Computed values

Sr3AsSb in Pm-3m, at 1 GPa / HSE / calculated bandgap energy: 0.87 eV
ZrWSe<sub>2</sub>Te<sub>2</sub> in P2/m / r2SCAN+SOC / D(E) averaged from about 0.2 eV below to about 0.2 eV above E<sub>F</sub>: 0.577 states/eV per atom
Cu<sub>3</sub>PSb in P-6m2, at 15 GPa / GGA-PBEsol (remark: doubtful: the k-mesh, or the interpolation on it, may be too coarse) / D(E) averaged from about 0.2 eV below to about 0.2 eV above E<sub>F</sub>: 0.600 states/eV per atom
Y<sub>2</sub>O<sub>3</sub> (yttrium oxide) in P-42<sub>1</sub>c, +2.4% biaxial strain in the (110) plane / CHGNet 0.3.0 (machine-learned potential) / ΔE vs. the undeformed cell: 7.780 meV per atom / direction-averaged in-plane stress σ<sub>ip</sub> (positive for tension): 2.728 GPa
TiNbMoSi<sub>6</sub> in P2, +2.25% biaxial strain in the (001) plane / r²SCAN / calculated bandgap energy: 0.00 eV
Li3GaAs2Mo2O14 in P-1 / MACE-MPA-0 (machine-learned potential) / VRH shear modulus G: 36.33 GPa / E<sub>VRH</sub>: 93.17 GPa / VRH Poisson's ratio: 0.282 / isotropic aggregate V<sub>P</sub>: 5.380 km/s / transverse wave speed c<sub>T</sub> in a polycrystalline solid: 2.963 km/s / elastic Debye temperature θ<sub>D</sub>: 429.8 K
LaSc3N4 in I4/mmm / PET-OMAD-S (machine-learned potential) / cell volume per atom: 13.1 A^3/atom
Co<sub>2</sub>CuAl<sub>3</sub> in C2/m, -1.2% biaxial strain in the (001) plane / GGA-PBEsol / D(E) averaged from about 0.2 eV below to about 0.2 eV above E<sub>F</sub>: 0.621 states/eV per atom / spin polarization P close to the Fermi level: -26.25 % / maximum site-projected spin moment: 0.548 μ_B
Y<sub>2</sub>Sc<sub>2</sub>InN<sub>5</sub> in R3m, +1.5% biaxial strain in the (0001) plane, other dimensions held / GGA-PBEsol / hole conductivity effective mass (directional harmonic mean): 0.606 m0 / ΔE vs. the undeformed cell: 7.859 meV per atom / direction-averaged in-plane stress σ<sub>ip</sub> (positive for tension): 6.550 GPa
CaTiO<sub>3</sub> (calcium titanate) in R3m / GGA-PBE / ρ: 3.784 g cm⁻³ / nearest-neighbor distance averaged over all atoms: 1.985 Å / lattice parameter a: 5.492 Å / c-axis lattice parameter: 6.853 Å / average Ca-site bond length (12 nearest neighbors): 2.780 Å; vs lab value: CaTiO3 (perovskite, Pnma): density = 4.0439 g/cm³ (X-ray)
LaMnSi in P4/nmm, no spin / GGA-PBEsol / cell volume per atom: 19.5 A^3/atom
CaPbSn<sub>2</sub>Se<sub>6</sub> in P4/mmm / GGA-PBE / D(E) averaged from about 0.2 eV below to about 0.2 eV above E<sub>F</sub>: 0.435 states/eV per atom
MgTa<sub>2</sub>O<sub>6</sub> (magnesium tantalate) in P-42<sub>1</sub>m / SevenNet-0 (machine-learned potential) / elastic Debye temperature θ<sub>D</sub>: 473.3 K
InGa<sub>2</sub>P<sub>3</sub> in I-4m2 / GGA-PBEsol / hole conductivity effective mass (directional harmonic mean): 0.180 m0
rock salt indium nitride in Fm-3m / r²SCAN / calculated bandgap energy: 0.42 eV; vs lab value: InN (wurtzite, P63mc): band gap = 0.69 eV (0 K)
ordered FeCo<sub>2</sub>In<sub>0.5</sub>Al<sub>0.5</sub> in R-3m, +3.6% biaxial strain in the (0001) plane / r2SCAN+rVV10 / maximum site-projected spin moment: 2.985 μ_B
GeSi<sub>2</sub>N<sub>4</sub> in P2<sub>1</sub>/m, -3% biaxial strain in the (001) plane / GGA-PBEsol (remark: doubtful) / ΔE vs. the undeformed cell: 28.10 meV per atom
ordered Sn<sub>0.25</sub>Si<sub>0.75</sub>O<sub>2</sub> in C2/m / GGA-PBEsol (remark: doubtful: it includes the strain energy of another functional's geometry) / E<sub>form</sub>: -2.40 eV per atom
Ba<sub>2</sub>FeNbO<sub>6</sub> (barium iron niobate) in P4/mmm, +0.8% biaxial strain in the (110) plane / LAK / D(E) averaged from about 0.2 eV below to about 0.2 eV above E<sub>F</sub>: 0.096 states/eV per atom / spin polarization P close to the Fermi level: -36.15 % / maximum site-projected spin moment: 4.091 μ_B
Ag<sub>6</sub>InSn in P4/mmm, -2% uniaxial strain along [001] / GGA-PBEsol / lattice parameter a: 4.195 Å / c-axis lattice parameter: 8.149 Å / ρ: 10.20 g cm⁻³ / nearest-neighbor distance averaged over all atoms: 2.920 Å / minimum distance from In to its nearest neighbors: 2.916 Å / largest In–ligand distance in the first coordination shell: 2.966 Å
HfWCo in Fmmm, +1.5% biaxial strain in the (100) plane / GGA-PBE / D(E) averaged from about 0.2 eV below to about 0.2 eV above E<sub>F</sub>: 0.806 states/eV per atom
Sn<sub>2</sub>HfS<sub>6</sub> in P-3m1, -2% biaxial strain in the (0001) plane / GLLB-SC / hole conductivity effective mass (directional harmonic mean): 0.440 m0
Li<sub>2</sub>Mn<sub>3</sub>GaO<sub>8</sub> in R-3m, at 4 GPa / GGA-PBEsol / net magnetic moment μ: 0.57 μB/atom
Lu<sub>12</sub>Cr<sub>2</sub>Sn<sub>3</sub> in I4/mmm / GGA-PBE / E<sub>form</sub>: -0.23 eV per atom
CdZn2S3 in P3m1, -3.6% uniaxial strain along [1-100], other dimensions held / HSE06@PBE / calculated smallest direct gap: 2.406 eV
spinel CdIn2O4 in Fd-3m, +2.25% biaxial strain in the (110) plane / PBE0 / calculated bandgap energy: 2.85 eV
SrZrSe<sub>3</sub> (strontium zirconium selenide) in P6<sub>3</sub>/mmc, at 1.5 GPa / GGA-PBEsol (remark: doubtful) / D(E) averaged from about 0.2 eV below to about 0.2 eV above E<sub>F</sub>: 0.293 states/eV per atom
LaZn<sub>3</sub>Si<sub>2</sub> in P6/mmm, started as P6/mmm / GGA-PBE / D(E) averaged from about 0.4 eV below to about 0.4 eV above E<sub>F</sub>: 0.457 states/eV per atom
ScGe2SbS5, sheet / GGA-PBE / lattice parameter a: 3.840 Å / nearest-neighbor distance averaged over all atoms: 2.650 Å / thickness excluding van der Waals radii: 12.48 Å
Li4VCO6 in C2 / GGA-PBEsol (remark: doubtful) / m<sub>e</sub>*: 6.00 m0
TiPtSe<sub>4</sub>, atomically thin sheet, on the lattice of SnPtSe4 / HSE03 / calculated bandgap energy: 0.84 eV
PdNi<sub>9</sub>Al<sub>2</sub> in P4/mmm, -3% biaxial strain in the (001) plane / LDA (remark: doubtful) / net magnetic moment μ: 0.19 μB/atom